Formula, Symmetry, System, Method, Remark, Result
HfMoN2, "P3, trigonal", "neutral Mo vacancy defect (Vac_Mo) (3-fold site), 36-atom cell", r2SCAN+rVV10, -, mean density of states in a window of roughly ±0.4 eV centred on EF 0.268 states/eV per atom
B2 IrAl, Pm-3m, "neutral Al-on-Ir antisite, 32-atom cell", rev-vdW-DF2, doubtful, mean density of states in a window of roughly ±0.4 eV centred on EF 0.251 states/eV per atom
Pt2Al3, P-3m1, "neutral O interstitial, 30-atom cell", TPSS, -, mean density of states in a window of roughly ±0.4 eV centred on EF 0.207 states/eV per atom
HfTa2C3, "I4/mmm, tetragonal", "Mo dopant on a Hf site (Mo_Hf), 1 in 5", WC, -, mean density of states in a window of roughly ±0.4 eV centred on EF 0.306 states/eV per atom
TaGeSi, "P3212, trigonal", -, LAK, -, mean density of states in a window of roughly ±0.4 eV centred on EF 0.292 states/eV per atom
Cu4InAu3Sn4, "P4mm, tetragonal", "Cd dopant on an Au site (Cd_Au) (site 3 of 3), 1 in 6", PBE, -, mean density of states in a window of roughly ±0.4 eV centred on EF 0.340 states/eV per atom
Ni2As, "P-62m, hexagonal", -, PBE, -, mean density of states in a window of roughly ±0.4 eV centred on EF 0.580 states/eV per atom
dhcp Ag, -, "substitutional Co dopant (Co_Ag) (site 1 of 2), 1 in 36", LDA, doubtful, mean density of states in a window of roughly ±0.4 eV centred on EF 0.372 states/eV per atom; electron spin polarization in an energy window around EF -23.37 %